Computed values

P6_3/mmc Ho (0001)/P-3m1 Ni2In3 (01-11) interface by r2SCAN+rVV10 => work of separation 2.70 J/m², shortest distance across 2.63 Å, contact potential -0.889 eV
I4/mmm NbGa3 (001)/F-43m ZnS (100) interface by r2SCAN+rVV10 (remark: this method failed a lab check: work of separation) => work of separation 1.68 J/m²
Pm-3m Ni3Si (111)/Fm-3m Co (111) interface by r2SCAN+rVV10 => work of separation 4.83 J/m², shortest distance across 2.47 Å, contact potential -0.0775 eV
P6_3mc AlN (10-10)/C2/c GdNbO4 (110) interface, lattice match 2 by r2SCAN+rVV10 => work of separation 1.96 J/m², shortest distance across 1.77 Å, interface dipole 1.92 eV
C2/c Al2Ge2O7 (110)/R3m CsGeI3 (11-20) interface by r2SCAN+rVV10 => work of separation 0.435 J/m², shortest distance across 2.60 Å, interface dipole 1.55 eV
P6_3/mmc Ru (0001)/P2_1 Te2O5 (001) interface by r2SCAN+rVV10 (remark: this method failed a lab check: work of separation) => work of separation 1.36 J/m²
P6/mmm YSi2 (10-10)/P6_3/mmc TaS2 (0001) interface by r2SCAN+rVV10 => work of separation 0.778 J/m², shortest distance across 2.30 Å, contact potential -1.56 eV
Pd(111) on LaInO3(100) (orthorhombic perovskite structure) by r2SCAN+rVV10 (remark: this method failed a lab check: a work of adhesion's change between two substrates) => work of separation 1.58 J/m², work of adhesion (at most twice the metal's surface energy) 1.58 J/m², contact angle 99.5 degrees
Fm-3m CoSi2 (110)/P4/mmm Ba2Nb5O9 (001) interface by r2SCAN+rVV10 => work of separation 1.32 J/m², shortest distance across 3.34 Å, contact potential 3.02 eV
Nb (110) on HfO2 (100) (polar orthorhombic hafnia type) by r2SCAN+rVV10 (remark: this method failed a lab check: a work of adhesion's change between two substrates) => work of separation 2.34 J/m², work of adhesion (at most twice the metal's surface energy) 2.34 J/m², contact angle 93.3 degrees
P-6m2 WC (10-11)/P6_3/mmc SrAgP (0001) interface by r2SCAN+rVV10 (remark: this method failed a lab check: work of separation) => work of separation 2.35 J/m²
Fm-3m Co2FeSi (110)/Pm-3m ZrRh3 (110) interface by r2SCAN+rVV10 => work of separation 4.68 J/m², shortest distance across 2.39 Å, contact potential 0.505 eV
Fm-3m Al(100) on Cmcm ScSi(010) by r2SCAN+rVV10 => work of separation 1.80 J/m², shortest distance across 2.62 Å, contact potential 1.71 eV
P-3m1 Mg3Nb6O11 (01-12)/I4/mmm Ba2ZrO4 (110) interface by r2SCAN+rVV10 => work of separation 1.56 J/m², shortest distance across 2.05 Å, interface dipole 1.04 eV
P6_3/mmc Os (10-11)/Fm-3m Au (111) interface by r2SCAN+rVV10 => work of separation 3.44 J/m², shortest distance across 2.70 Å, contact potential 0.212 eV
Pm-3m YPt3(100) on P4/mmm Sr2Nb5O9(001) by r2SCAN+rVV10 => work of separation 2.55 J/m², shortest distance across 2.57 Å, contact potential 1.02 eV
I4/mmm In (101)/P6/mmm NbB2 (10-11) interface by r2SCAN+rVV10 => work of separation 1.67 J/m², shortest distance across 2.44 Å, contact potential -0.393 eV
R-3m AgInO2 (01-12)/P-3m1 HfSe2 (0001) interface by r2SCAN+rVV10 => work of separation 0.449 J/m², shortest distance across 2.97 Å, interface dipole 0.307 eV
Cmc21 Ag2GeS3(010) on Cmcm InVO4(010) by r2SCAN+rVV10 => work of separation 0.402 J/m², shortest distance across 1.86 Å, interface dipole -0.302 eV
Fm-3m NbN(100) on Im-3m Ra(110) by r2SCAN+rVV10 => work of separation 0.989 J/m², shortest distance across 2.87 Å, contact potential 0.817 eV
Ibam Na3AgO2(110) on I-42d CuGaSe2(101) by r2SCAN+rVV10 => work of separation 1.70 J/m², shortest distance across 1.83 Å, interface dipole -3.22 eV
P4/mbm Hf3Ge2 (100)/Fm-3m TbAs (100) interface by r2SCAN+rVV10 => work of separation 1.75 J/m², shortest distance across 2.53 Å, contact potential -0.490 eV
P-3m1 Ta2C(01-11) on I41/amd ZrSiO4(110) by r2SCAN+rVV10 (remark: this method failed a lab check: work of separation) => work of separation 1.50 J/m²
Fm-3m Co2MnGe(110) on P-4m2 AlGaAs2(100) [zincblende (110)] by r2SCAN+rVV10 (remark: this method failed a lab check: work of separation) => work of separation 2.25 J/m²
Pnnm OsAs2 (010)/Fd-3m Si (110) interface, lattice match 2 by r2SCAN+rVV10 => work of separation 2.69 J/m², shortest distance across 2.37 Å, interface dipole -0.379 eV
P-421m BaS3(101) on P21/c BaO2H2(001) by r2SCAN+rVV10 => work of separation 0.767 J/m², shortest distance across 2.41 Å
F-43m NbRuSb(100) on Fm-3m BaS(100) by r2SCAN+rVV10 => work of separation 1.35 J/m², shortest distance across 2.62 Å, interface dipole 2.10 eV
I4_1/a ZrGeO4 (103)/Fddd RuGa2 (111) interface by r2SCAN+rVV10 => work of separation 2.31 J/m², shortest distance across 1.91 Å, interface dipole 1.77 eV
P63/mmc Ti(10-10) on P4/nmm BaHfN2(001) by r2SCAN+rVV10 (remark: this method failed a lab check: work of separation) => work of separation 1.86 J/m²
I-42m Zr3GeO8(001) on F-43m BeSe(110), fit 2 by r2SCAN+rVV10 => work of separation 1.42 J/m², shortest distance across 1.56 Å
P42/mnm RuO2(110) on P63/mmc Mo2GaC(10-10) by r2SCAN+rVV10 => work of separation 2.09 J/m², shortest distance across 1.91 Å, contact potential 1.22 eV
Ag (111) on scheelite-structured LiYF4 (112) by r2SCAN+rVV10 (remark: this method failed a lab check: a work of adhesion's change between two substrates) => work of separation 0.400 J/m², work of adhesion (at most twice the metal's surface energy) 0.397 J/m², contact angle 133 degrees